| Formula | Symmetry | System | Method | Remark | Electron-wind coefficient K = Z*_wind ρ for current along the jump (negative for a push along the electron flow) [uOhm cm] |
|---|---|---|---|---|---|
| Ag | Fm-3m | jump of one solute W atom into a neighboring Ag vacancy, 2.9 Å jump with fractional vector 0, 0.5, 0.5 | RPBE + a wind-force scattering model | the same calculation in r2SCAN missed its lab check; the functionals differ widely; not relaxed in its magnetic state | -605 |
| Au | Fm-3m | jump of one solute Nb atom into a neighboring Au vacancy, 2.92 Å jump with fractional vector 0, 0.5, 0.5 | r2SCAN + a wind-force scattering model | this method missed its lab check; not relaxed in its magnetic state; may depend on the cell's size | -647 |
| ruthenium metal (Ru) | P6_3/mmc | hop of a single Pd impurity into an adjacent Ru vacancy, jump vector (0.33, 0.67, 0.5) in fractional coordinates, jump length 2.64 Å | LAK + a wind-force scattering model | the same calculation in r2SCAN missed its lab check; the calculated sign isn't robust; its sign is often wrong in transition metals | 11 |
| Al | Fm-3m | jump of one solute Si atom into a neighboring Al vacancy, 2.83 Å jump with fractional vector 0, 0.5, 0.5 | RPBE + a wind-force scattering model | the same calculation in r2SCAN missed its lab check | -308 |